DFT results

Crystal, Symmetry, Theory, Electron mass (in the ab plane) [m_e], Electron mass (along c) [m_e]
PmAsO4, I41/amd, DFT (r2SCAN), 0.48, 0.49